Calculated properties

[DFT-r2SCAN] NaNiO2 in Pmmn, (010) surface, 4.5 Å film: electron work function = 4.12 eV